Simulation summary

At the PBE level, neutral antisite silicon on the nickel sublattice in B20 NiSi (P2₁3, No. 198) (32-atom host supercell) shows a D(E) averaged from about 0.4 eV below to about 0.4 eV above EF of 0.401 states/eV per atom.
According to r2SCAN+D3(BJ), In substituting for Mo in NbMoSe4 (P-6m2) (1 in 4) has a D(E) averaged from about 0.4 eV below to about 0.4 eV above EF of 0.646 states/eV per atom.
At the rev-vdW-DF2 level, neutral antisite selenium on the palladium sublattice (next to 6 Te) in Pd₂Te₂SeS (P3m1, No. 156) (36-atom host supercell) shows a D(E) averaged from about 0.4 eV below to about 0.4 eV above EF of 0.448 states/eV per atom.
According to PBEsol, Si₈CGe₇ (Amm2, No. 38) has a D(E) averaged from about 0.4 eV below to about 0.4 eV above EF of 0.080 states/eV per atom.
At the vdW-DF-cx level, A15 Zr₃Sn shows a D(E) averaged from about 0.4 eV below to about 0.4 eV above EF of 1.269 states/eV per atom.
At the r²SCAN level, antimony incorporated on the tin sublattice in ordered Si₀.₅Sn₀.₅ (Pmma, No. 51) (sublattice concentration 1/16) shows a D(E) averaged from about 0.4 eV below to about 0.4 eV above EF of 0.143 states/eV per atom.
At the PBEsol level, Cu₇Zn (P2/m, No. 10) shows a D(E) averaged from about 0.4 eV below to about 0.4 eV above EF of 0.308 states/eV per atom.
According to r²SCAN, a neutral nitrogen interstitial defect in shandite-type Co₃In₂S₂ (28-atom host supercell) has a D(E) averaged from about 0.4 eV below to about 0.4 eV above EF of 0.448 states/eV per atom.
At the PBEsol level, bismuth incorporated on the tin sublattice in ordered Sn₀.₅Ge₀.₅Sb (I-42d, No. 122) (12.5% Bi doping) (remark: doubtful: the k-mesh, or the interpolation on it, may be too coarse) shows a D(E) averaged from about 0.4 eV below to about 0.4 eV above EF of 0.488 states/eV per atom.
At the AM05 level, tungsten incorporated on the tantalum sublattice in TiNb₂TaC₄ (P2/m, No. 10) (sublattice concentration 1/4) shows a D(E) averaged from about 0.4 eV below to about 0.4 eV above EF of 0.347 states/eV per atom.
According to PBE, NiCuAlIn (I4/mmm, No. 139) has a D(E) averaged from about 0.4 eV below to about 0.4 eV above EF of 0.258 states/eV per atom and a ΔH_mix relative to NiCuAl₂ (P4/mmm) and NiCuIn₂ (P4/mmm) of 71.65 meV atom⁻¹.
At the PBEsol level, Pb substituting for Zr in HfZrCN (R3m) (25% Pb) shows a D(E) averaged from about 0.4 eV below to about 0.4 eV above EF of 0.283 states/eV per atom.
At the GFN1-xTB (tight binding) level, tantalum incorporated on the niobium sublattice in NbWS₄ (P-6m2, No. 187) (sublattice concentration 1/4) shows a D(E) averaged from about 0.4 eV below to about 0.4 eV above EF of 0.466 states/eV per atom.
At the r²SCAN level, neutral antisite aluminum on the antimony sublattice (next to 1 Al and 3 Ga) in Ga₂AlPSb₂ (P3m1, No. 156) (24-atom host supercell) shows a D(E) averaged from about 0.4 eV below to about 0.4 eV above EF of 0.184 states/eV per atom.
At the PBEsol level, Pt₅Rh₃ (I4/mmm, No. 139) (-0.5% biaxial strain in the (001) plane) shows a D(E) averaged from about 0.4 eV below to about 0.4 eV above EF of 1.564 states/eV per atom.
According to LDA, a neutral Mg vacancy in MgY2 (R32) (24-atom cell) has a D(E) averaged from about 0.4 eV below to about 0.4 eV above EF of 1.302 states/eV per atom.
According to r²SCAN, gallium incorporated on the iron sublattice in FeCoSi₄ (R-3m, No. 166) (sublattice concentration 1/4) has a D(E) averaged from about 0.4 eV below to about 0.4 eV above EF of 0.384 states/eV per atom.
According to PBEsol, a neutral Rh vacancy in RuRhCoAl3 (Amm2) (24-atom cell) has a D(E) averaged from about 0.4 eV below to about 0.4 eV above EF of 0.414 states/eV per atom.
According to rev-vdW-DF2, a neutral vacant selenium site (next to 3 Ti) in TiSnSe₄ (P-3m1, No. 164) (24-atom host supercell) has a D(E) averaged from about 0.4 eV below to about 0.4 eV above EF of 0.398 states/eV per atom.
At the PBEsol level, a neutral vacant silicon site (site 2 of 2) in Si₂CGe (Pmc2₁, No. 26) (32-atom host supercell) shows a D(E) averaged from about 0.4 eV below to about 0.4 eV above EF of 0.134 states/eV per atom.
At the vdW-DF2 level, a neutral vacant oxygen site in HgTaO₃ (Pm-3m, No. 221) (40-atom host supercell) shows a D(E) averaged from about 0.4 eV below to about 0.4 eV above EF of 0.269 states/eV per atom.
At the PBE level, germanium incorporated on the antimony sublattice in Hf₆NiSb₂ (P31m, No. 157) (sublattice concentration 1/6) shows a D(E) averaged from about 0.4 eV below to about 0.4 eV above EF of 0.661 states/eV per atom.
At the BLYP level, a neutral vacant sodium site in NaAlSi (P4/nmm, No. 129) (24-atom host supercell) shows a D(E) averaged from about 0.4 eV below to about 0.4 eV above EF of 0.234 states/eV per atom.
At the PBEsol level, La₂Pd₂ZnSn (Pc, No. 7) shows a D(E) averaged from about 0.4 eV below to about 0.4 eV above EF of 0.701 states/eV per atom.